Within r²SCAN+rVV10, P-3m1 PtSe2(0001) on Fm-3m Li2Te(111) (remark: this method failed a lab check: work of separation) is found to have an interfacial work of separation of 0.316 J/m2. Within r²SCAN, Zn2GaTaN4 [Pmn21] is found to have a high-frequency dielectric constant ε_∞ (r2SCAN) of 5.99.